Calculated properties

* hydroxylated m-HfO2(-111) (2.3 terminal OH/nm², 2.3 bridging OH/nm²), tricarbonyl(trimethylenemethane)ruthenium adsorbed on a full inhibitor layer of (dimethylamino)trimethylsilane (bound by SiMe3(NMe2) + H* → SiC3H9* + C2H7N; 3.1 per nm²), simulation cell cross-section 1.31 nm²: transition-state theory on optB88-vdW//r2SCAN+rVV10 (remark: not checked against measurements; with estimated vibrations) base-10 logarithm of the rate constant for desorption of the intact molecule in s⁻¹ at 150 °C 12.3
* Si0.5Ge0.5(100)-(2×1) slab with one H adsorbed on each atom of the surface dimers, (cyclopentadienyl)tris(dimethylamido)hafnium adsorbed, simulation cell cross-section 1.22 nm²: transition-state theory on rev-vdW-DF2//r2SCAN+rVV10 (remark: not checked against measurements; one random arrangement of the alloy) base-10 logarithm of the rate constant for desorption of the intact molecule in s⁻¹ at 150 °C 12.7
* Cu2O(100) with 5.6 bridging OH per nm² (a model of copper's native oxide), carrying the product of Ru(C6H6)(chd) → C12H13Ru* + H* (by C-H scission, and then H2O leaves to the gas, taking the surface's OH with it), H2 adsorbed, 1.43 nm² cell: transition-state theory on optB88-vdW//r2SCAN+rVV10 (remark: not checked against measurements; the precursor's own reaction is doubtful) base-10 logarithm of the rate constant for desorption of the intact molecule in s⁻¹ at 150 °C 12.8, base-10 logarithm of the rate constant for desorption of the intact molecule in s⁻¹ at 250 °C 12.9, base-10 logarithm of the rate constant for desorption of the intact molecule in s⁻¹ at 350 °C 13.0, base-10 logarithm of the rate constant for desorption of the intact molecule in s⁻¹ at 450 °C 13.0
* clean (110) facet of W, tris(dimethylamino)silane adsorbed on a full inhibitor layer of butanethiol (bound by BuSH → C4H9S* + ½ H2; 6.1 per nm²), simulation cell cross-section 1.48 nm²: transition-state theory on optB88-vdW//r2SCAN+rVV10 (remark: not checked against measurements; with estimated vibrations) base-10 logarithm of the rate constant for desorption of the intact molecule in s⁻¹ at 150 °C 12.1